DFT results

MACE-MPA-0 (machine-learned potential) gives InCuPd₂Sc₄ [R3̄m, #166] a lowest optical phonon at the zone centre (negative if imaginary) of -29.25 cm⁻¹.
MACE-MPA-0+D3(BJ) (machine-learned potential) gives HfSn2SiO8 [Immm] a lowest optical phonon at the zone centre (negative if imaginary) of 107.8 cm⁻¹.
PBEsol gives Au₂InSb [P4/mmm, #123] a lowest optical phonon at the zone centre (negative if imaginary) of 24.64 cm⁻¹.
EAM (force field) gives Pt₅Mo [Cmmm, #65] a lowest optical phonon at the zone centre (negative if imaginary) of 83.37 cm⁻¹.
MACE-MPA-0 (machine-learned potential) predicts that Hf2PdAu3 [P4mm] has a lowest optical phonon at the zone centre (negative if imaginary) of 68.69 cm⁻¹.
PET-OMat-S (machine-learned potential) predicts that Mn₄TaHf₃ [P4/mmm, #123] has a lowest optical phonon at the zone centre (negative if imaginary) of 50.72 cm⁻¹.
PET-OMat-S (machine-learned potential) predicts that Sn₄CuNi₂ [R3̄m, #166] has a lowest optical phonon at the zone centre (negative if imaginary) of 69.27 cm⁻¹.
PBEsol gives BZrN₂Cl [I4̄m2, #119] a lowest optical phonon at the zone centre (negative if imaginary) of 166.7 cm⁻¹.
PET-OMat-S (machine-learned potential) predicts that Bi3AsSe2 [C2/c] (remark: doubtful: it relaxed to a cell whose proportions differ from the given one's by over 8%) has a lowest optical phonon at the zone centre (negative if imaginary) of 32.83 cm⁻¹.
PBEsol predicts that Pt₂HfScSr [I4̄m2, #119] has a lowest optical phonon at the zone centre (negative if imaginary) of 89.73 cm⁻¹.
PET-MAD-S 1.6 (machine-learned potential) predicts that ordered Ta₀.₅Nb₂.₅W [I4/mmm, #139] has a lowest optical phonon at the zone centre (negative if imaginary) of 90.65 cm⁻¹.
PBEsol predicts that NbHf₂Sc₃N₆ [C2/m, #12] has a lowest optical phonon at the zone centre (negative if imaginary) of 149.8 cm⁻¹.
PBEsol predicts that La2RuFeSi4 [Amm2] has a lowest optical phonon at the zone centre (negative if imaginary) of 106.8 cm⁻¹.
MACE-MPA-0 (machine-learned potential) predicts that SrPtO3 [Cmcm] has a lowest optical phonon at the zone centre (negative if imaginary) of 80.69 cm⁻¹.
PBEsol gives PdSc₂Si₂ [P4/mbm, #127] a lowest optical phonon at the zone centre (negative if imaginary) of 94.41 cm⁻¹.
MACE-MPA-0 (machine-learned potential) predicts that Sr2AgGa [Amm2] (remark: doubtful: it relaxed to a cell whose proportions differ from the given one's by over 8%) has a lowest optical phonon at the zone centre (negative if imaginary) of 73.91 cm⁻¹.